a collision-limit estimate on ωB97M(2)//PBE0-D3(BJ) run on gas-phase reaction [HfF4]2 → 2 HfF4 (remark: not checked against measurements) finished: log10 of an upper bound on the high-pressure rate constant in s⁻¹ (200 °C) = 5.9, log10 of an upper bound on the high-pressure rate constant in s⁻¹ (300 °C) = 8.0, log10 of an upper bound on the high-pressure rate constant in s⁻¹ (400 °C) = 9.4
optB88-vdW//rev-vdW-DF2 run on an adlayer of atomic B on Pt(111), 1.29 nm² cell (remark: the surface itself rearranges; lies above a mixture of thinner and denser layers in rev-vdW-DF2) finished: mean formation energy per adsorbate (4.7 per nm², against BH3(g) and H2(g)) = -1.59 eV
transition-state theory with Eckart tunneling on ωB97M-V//ωB97X-D3(BJ) run on the gas-phase ligand exchange Al(C2H5)3 + AlH3 → AlH(C2H5)2 + AlH2(C2H5) (remark: not checked against measurements; in ωB97M-V at 300 °C it's limited by collisions, so only an upper bound; overstated, as the saddle lies below the reactants; the pair may be trapped as a complex) finished: log10 of the reaction probability per collision (100 °C, high-pressure limit) = 0.0, log10 of the reaction probability per collision (200 °C, high-pressure limit) = 0.0, log10 of the reaction probability per collision (300 °C, high-pressure limit) = -0.1, log10 of the reaction probability per collision (400 °C, high-pressure limit) = -0.4
PBEsol run on anatase TiO2 with 1 Y for Ti and 1 F for O in 16 formula units, lowest arrangement found, stress-free, space group Pm, the ideal anatase cell's axes a ≤ b (remark: not checked against measurements; includes local shifts around the defects) finished: mean polar displacement of Ti along a = 0.000 Å, mean polar displacement of Ti along b = 0.008 Å, mean polar displacement of Ti along c = 0.021 Å
rev-vdW-DF2 run on dissociation of adsorbed W(CH3)Br into adsorbed W(CH3) and Br on W(110) (remark: this method puts whole depositions too far uphill) finished: reaction energy (each species adsorbed separately) = 0.35 eV
ωB97X-D3(BJ) run on transition state of the gas-phase reaction MoO2Br2 + SiH3OH → MoO(OSiH3)(OH)Br2, singlet path; second reactant: a molecular model of a lone silanol, in its smallest model; surface modeled: silica finished: magnitude of the imaginary frequency = 1414 cm-1, total Hirshfeld charge on the first reactant's atoms = 0.05 e
HSE06 run on rutile MgF2 in P42/mnm, Cl on F's site (remark: the carriers may be the host's own; a charge may not be stable; the host's gap may be too narrow) finished: transition level above valence band (+2/+1) = 1.06 eV, transition level below conduction band (+2/+1) = 8.41 eV
PBEsol on HSE06 geometries run on SiO2 on Si(001) (model 2), O vacancy (charge 0; 3.9 Å into the amorphous SiO2 from the interface; nearest its centre are Si at 1.3 Å, Si at 1.3 Å and O at 2.2 Å) in a stack (remark: atoms' shifts narrowly missed their lab check; one small model of the interface) finished: initial-state O 1s binding-energy shift caused by the defect (one atom 3.8 Å from the defect's centre) = -0.02 eV, initial-state Si 2p binding-energy shift caused by the defect (one atom 3.8 Å from the defect's centre, the lower in value of 2 sorts there) = 0.04 eV, initial-state Si 2p binding-energy shift caused by the defect (one atom 3.8 Å from the defect's centre, the higher in value of 2 sorts there) = 0.15 eV, initial-state Si 2p binding-energy shift caused by the defect (mean over 3 atoms 4.0 Å from the defect's centre) = 0.04 eV, initial-state O 1s binding-energy shift caused by the defect (one atom 4.3 Å from the defect's centre) = -0.02 eV
HSE06 ΔSCF on r²SCAN+rVV10 geometries run on β-Si3N4(0001) slab terminated by 6.0 NH2 and 6.0 NH per square nanometer of surface, surface N atom (bonded to H and Si, and to Hf of the adsorbate; level with the adsorbate-free surface's top heavy atom) beside the adsorbed product of the step N-H* + N-Hf(NH2)3* → (N)2Hf(NH2)2* + NH3 (earlier: HfCl4 binds at N-H and loses Cl as HCl, then NH3 replaces the grafted group's Cl with NH2, releasing HCl (three times)), 0.67 nm⁻² coverage (remark: its lab check passed, but had no case like this; the product may have lower forms) finished: core-level N 1s binding energy (from the vacuum level of the adsorbate-free surface, calibrated to one measured line) = 400.68 eV, core-level N 1s binding-energy shift (relative to the substrate's own line) = 0.24 eV
r²SCAN run on InGaZnO4 (amorphous, low density, 5.53 g/cm³), O atom (bonded to 1 In, 2 Ga and 1 Zn; 3.46 Å from the defect) at interstitial H (charge -1; as H on metal; nearest metals In at 1.7 Å, Ga at 2.9 Å, In at 2.9 Å, Ga at 3.4 Å and Ga at 3.5 Å) (remark: such values missed their lab check; a learned potential made the glass; usually not the lowest form at this charge; includes a lasting rearrangement of the glass) finished: quadrupole coupling C_Q of ¹⁷O = -2.25 MHz, field-gradient asymmetry η = 0.73
r²SCAN run on B1 TiC, substitutional Cl on the C site (Cl_C) (remark: not checked against measurements) finished: relaxation volume = 10.3 Å³, slope of the formation energy with tensile biaxial strain in the (001) plane = -256 meV/%, slope of the formation energy with tensile strain under uniaxial stress along [100] = -103 meV/%
r²SCAN run on hydrogen interstitial close to the amorphous Al2O3/amorphous In3GaZn2O8 interface, d = 2.8 Å from interface 1 into a-In3GaZn2O8, bonding: 1 O (q = +1), 1 In + 1 Zn (q = -1), EF = VBM of a-In3GaZn2O8, reference: molecular H2 (remark: one site in one model; not checked against measurements) finished: formation energy (charge 0) = 2.00 eV, formation energy (charge -1) = 2.61 eV
rev-vdW-DF2//r²SCAN+rVV10 run on a-SiO2 slab with 4.1 surface OH per nm², bis(cyclopentadienyl)ruthenium adsorbed, A = 1.45 nm² per cell (remark: not checked against measurements; one patch of a glass that a learned potential made; the slab has a lower form) finished: molecular adsorption energy (negative if bound) = -0.93 eV
ωB97M-V//ωB97X-D3(BJ) run on gaseous Hf(OtBu)3, name: tris(tert-butoxo)hafnium finished: change in the cation's energy on relaxing from the neutral's geometry = -0.32 eV, change in the anion's energy on relaxing from the neutral's geometry = -0.03 eV
PBEsol on HSE06 geometries run on 4H-SiC, O–O defect pair (O_i–O_i), 4H polytype, charge +1, spin 1/2, about Cs symmetry, nucleus: Si with 1 O at 1.71 Å and 3 C at 1.84 to 1.86 Å, 2.53 Å from the atom with the most spin (remark: this charge is never the stable one) finished: net spin on the atom (in its Voronoi cell) = 0.009 electrons
r²SCAN + Boltzmann transport with a constant mean free path run on LuCu4Al8 in I4/mmm, r2SCAN-relaxed structure (remark: this method missed its lab check; a component's sign depends on the scattering that is assumed; the bands' parts of the mean Hall coefficient nearly cancel, so unequal scattering could change even its sign) finished: ordinary weak-field Hall coefficient at 295 K (negative if electron-like) (field along a) = 1.79 ×10⁻¹⁰ m³/C, ordinary weak-field Hall coefficient at 295 K (negative if electron-like) (field along c) = -0.828 ×10⁻¹⁰ m³/C, ordinary weak-field Hall coefficient at 295 K (negative if electron-like) (averaged over directions) = 0.918 ×10⁻¹⁰ m³/C